{"formula": "atomic Cl adsorbed on Si-terminated tetragonal WSi2(112) precovered with 4.8 CH3 per nm²", "case": "1.24 nm² surface supercell", "xc": "rev-vdW-DF2", "shortest bond from adsorbate Cl to surface Si [Å]": 2.21}